First-principles data

Task: estimate the LAK result for LiBiTi2O6 in R3 (remark: doubtful: it includes the strain energy of another functional's geometry).
Answer: enthalpy of formation -2.70 eV/atom

Q: What does PBEsol give for the vanadium tungsten nitride VWN₂ in P6̄m2?
A: The enthalpy of formation is -0.87 eV/atom.

Task: estimate the PBE result for VInB₂O₆ in R3̄.
Answer: enthalpy of formation -2.18 eV/atom

Task: estimate the r2SCAN result for In₃PAsSb in Imm2 (remark: doubtful: it includes the strain energy of another functional's geometry).
Answer: enthalpy of formation -0.30 eV/atom

Q: What does PET-OMAD-S (machine-learned potential) give for TaNbVN3 in P3m1?
A: The enthalpy of formation is -1.33 eV/atom.

Q: What does MACE-MPA-0+D3(BJ) (machine-learned potential) give for 2H-SiC in P6₃mc?
A: The enthalpy of formation is -0.31 eV/atom.
Experiment gives SiC (phase not stated) a formation enthalpy of -65.3 kJ/mol (298 K, marked uncertain).

Q: What does PBE+D4 give for Ga₂SeS in C2/m (remark: doubtful: it includes the strain energy of another functional's geometry)?
A: The enthalpy of formation is -0.62 eV/atom.

Task: estimate the PET-OMAD-S (machine-learned potential) result for InGa2ScN4 in P3m1.
Answer: enthalpy of formation -0.68 eV/atom

Q: What does PBEsol give for Al₃GaAs₂Sb₂ in Pm?
A: The enthalpy of formation is -0.22 eV/atom.

Task: estimate the PBEsol result for the magnesium cadmium zinc oxide Mg₃CdZn₂O₆ in P3m1.
Answer: enthalpy of formation -2.00 eV/atom

Task: estimate the LDA result for Si₂CO₆ in C2 (remark: doubtful: it includes the strain energy of another functional's geometry).
Answer: enthalpy of formation -2.42 eV/atom

Q: What does PET-OMat-S (machine-learned potential) give for Bi₂Sb₂Se₃Te₃ in Cm?
A: The enthalpy of formation is -0.23 eV/atom.